First-principles data

According to DFT-HSE06, a C substitutional on O in hexagonal lanthanum oxide in P3̄m1 (net spin 0 μB at charge +4 and 1 μB at charge +3, in a metastable form at charge +4) (remark: one charge is never the lowest (negative U); such energies were too low in their lab check) has a vertical emission energy for recombination of a conduction band electron with the defect in charge state +4 of 1.27 eV and a vertical photoionisation energy for electron release from charge state +3 of 3.85 eV. At the HISS level, the vacancy-Sn pair (V_Si–Sn_Si) in low quartz (silica) (net spin 1 μB at charge -1 and 0 μB at charge -2, in a metastable form at charge -2) (remark: the same atoms are lower as another defect; it has rearranged away from the named sites; such values missed their lab check) shows a vertical emission energy for recombination of a conduction band electron with the defect in charge state -1 of 2.76 eV, a vertical photoionisation energy for electron release from charge state -2 of 6.32 eV, a vertical luminescence energy for valence-band hole capture, initial defect charge -2 of 2.65 eV and a vertical absorption energy for exciting a valence band electron to the defect at charge -1 of 6.22 eV.